Calculated properties

crystal	symmetry	functional	result
diindium pentatelluride(II)	C2/c, monoclinic	r2SCAN+rVV10	electron mass (along b) 0.32 m_e; electron mass (along a) 0.59 m_e; electron mass (normal to the ab plane) 1.7 m_e
Cs2(N3)Cl	P4/mbm	r2SCAN+rVV10	electron mass (in the ab plane) 0.60 m_e; electron mass (along c) 1.3 m_e
bismuth tin sulfide Bi2SnS4	R-3m, rhombohedral	r2SCAN+rVV10	electron mass (in the ab plane) 0.18 m_e; electron mass (along c) 22 m_e
Cs2NaInBi2	Ibam	r2SCAN+rVV10	electron mass (along c) 0.10 m_e; electron mass (along a) 0.11 m_e; electron mass (along b) 0.17 m_e
magnesium bromide MgBr6	P-1, triclinic	r2SCAN+rVV10	electron mass (at 3° from [101]) 0.15 m_e; electron mass (at 31° from the normal to the bc plane) 8.6 m_e; electron mass (at 19° from the normal to the ac plane) 16 m_e
yttrium copper oxide YCuO3	Pbcm, orthorhombic	r2SCAN	electron mass (along c) 1.1 m_e; electron mass (along a) 9.0 m_e; electron mass (along b) 18 m_e
titanium niobium oxide TiNbO4	I41md, tetragonal	r2SCAN+U	electron mass (in the ab plane) 1.4 m_e; electron mass (along c) 3.4 m_e
bismuth zinc indium oxide BiZnIn2O6	R3, rhombohedral	r2SCAN	electron mass (in the ab plane) 1.9 m_e; electron mass (along c) 0.93 m_e
FeW3(PO4)6	P1, triclinic	r2SCAN+U	electron mass (at 14° from [10−1]) 3.0 m_e; electron mass (at 15° from [101]) 7.8 m_e; electron mass (at 3° from the normal to the ac plane) 14 m_e
C6H10N8S2	C2/c, monoclinic	r2SCAN+rVV10	electron mass (at 22° from [10−1]) 2.8 m_e; electron mass (along b) 6.0 m_e; electron mass (at 17° from [101]) 11 m_e
Rb2Ga2O(BO3)2	P21/c, monoclinic	r2SCAN	electron mass (at 13° from [10−1]) 0.47 m_e; electron mass (along b) 0.50 m_e; electron mass (at 6° from [101]) 0.51 m_e
CdSb2F8	C2/m, monoclinic	r2SCAN+rVV10	electron mass (along b) 0.70 m_e; electron mass (at 18° from c) 1.1 m_e; electron mass (at 18° from the normal to the bc plane) 6.2 m_e
calcium vanadium oxide Ca6VO8	I4/mmm, tetragonal	r2SCAN+U	electron mass (in the ab plane) 4.8 m_e; electron mass (along c) 7.7 m_e
CsGeAt3	R3m	r2SCAN+rVV10	electron mass (in the ab plane) 0.32 m_e; electron mass (along c) 0.14 m_e
CsLaSiO4	P21/m	r2SCAN	electron mass (along b) 0.62 m_e; electron mass (at 5° from a) 0.74 m_e; electron mass (at 5° from the normal to the ab plane) 0.92 m_e
lanthanum tin fluoride LaSnF7	P21, monoclinic	r2SCAN	electron mass (at 11° from [10−1]) 0.88 m_e; electron mass (along b) 0.99 m_e; electron mass (at 6° from [101]) 1.1 m_e